crystal & space group & case & method & remark & result \\
\hline
Rb2CaHfSe4 & No. 12 & - & PBEsol & - & lowest optical phonon at the zone centre (negative if imaginary) 52.49 cm⁻¹ \\
ordered Hf0.25Zr0.75O2 & No. 25 & vanadium incorporated on the zirconium sublattice (site 2 of 2), substitution level 1/6 & r²SCAN & doubtful & substitution energy 3.83 eV \\
(010)-oriented ordered Sc0.25Al0.75N surface & No. 8 & 6.5 Å thick film & LDA & - & electron affinity 2.73 eV \\
ordered TaW0.5Mo0.5N2 & No. 187 & niobium incorporated on the tungsten sublattice, substitution level 1/4 & r²SCAN & doubtful: it includes the strain energy of another functional's geometry & substitution energy -1.85 eV \\
Hf4TiCrC2N4 & No. 38 & - & PET-OMat-S (machine-learned potential) & - & volume 11.3 Å³/atom \\
MnP-type PdSi & No. 62 & gallium incorporated on the silicon sublattice, doped with 25% gallium & r2SCAN+rVV10 & - & density of states within about 0.4 eV of the Fermi level 0.228 states/eV per atom \\
Bi6Te5SSe3 & - & nanosheet & r2SCAN+D3(BJ) & doubtful: it includes the strain energy of another functional's geometry & energy of mixing from Bi2Te2Se and Bi2S2Se as such sheets 11.76 meV/atom \\
Hf4Zr4C3N5 & No. 1 & neutral carbon vacancy (next to 3 Hf and 3 Zr), 32-atom supercell, referenced to the pure elements & MACE-MPA-0 (machine-learned potential) & - & formation energy 1.92 eV \\